DFT results

crystal & system & functional & remark & initial-state chemical shift of the In 1s binding energy from its mean in the defect-free film [eV] & initial-state chemical shift of the In 1s XPS binding energy from the same atom's defect-free value [eV] \\
\hline
amorphous In-Ga-Zn oxide (In:Ga:Zn = 3:1:1) & In atom (bonded to 5 O; 2.91 Å from the defect) at interstitial H (charge -1; as a hydroxyl; nearest metals Zn at 2.4 Å, In at 2.6 Å, Ga at 2.6 Å, In at 2.7 Å and In at 2.9 Å) & r2SCAN meta-GGA & not checked against measurements; a learned potential made the glass; metals trap two of the electrons, and in HSE06 such forms are almost never as stable as charge +1; includes a lasting rearrangement of the glass; without the cell's charged background, about 0.2 eV higher per unit of positive charge; with the core hole its sign may differ & 0.47 & 0.26 \\
a-InGaZnO (In:Ga:Zn = 10:1:1) & In atom (with a share of the trapped electrons; neighbours O at 2.06, 2.15, 2.30 and 2.40 Å; H at 1.75 Å; nearest metal Ga at 3.24 Å; 1.75 Å from the defect) at an O vacancy with one H 2.7 Å away (charge -1; as H on metal; the missing O was bonded to 3 In; the metals nearest to the vacant site are Ga at 1.6 Å, In at 2.1 Å, In at 2.1 Å, In at 2.2 Å and In at 3.9 Å) & r2SCAN meta-GGA & not checked against measurements; a learned potential made the glass; it may ionize in a larger cell; metals trap two of the electrons, and in HSE06 such forms are almost never as stable as charge +1; without the cell's charged background, about 0.2 eV higher per unit of positive charge; with the core hole its sign may differ & 0.32 & 0.50 \\